Task: estimate the r2SCAN+U+V (U and V by linear response) result for Li4Fe3CrO8 (space group C2/m, no. 12).
Answer: energy gap at the r²SCAN+U+V level 3.15 eV